First-principles data

We ran PBEsol at r2SCAN's lattice on a nearest-neighbor Al_{Si}–Li_{i} pair in Si (charge state 0, C_3v symmetry) and found that its bond length Li-Al (at the defect, 64-site cell, one k-point) is 2.450 Å and its mean distance from Al to 4 Si neighbours (for the defect's Al, 64-site cell, one k-point) is 2.435 Å.